Calculations on Zr6Se3S [Amm2] with LDA (remark: doubtful: it includes the strain energy of another functional's geometry) yield an alloy formation enthalpy from the I4/mmm parent compounds Zr3Se2 and Zr3S2 of 10.25 meV atom⁻¹.